1. ordered GaSi<sub>0.5</sub>Ge<sub>0.5</sub>O<sub>3</sub> (P31m, trigonal): HSE06+BSE RI at 589 nm (incl. excitons) 1.955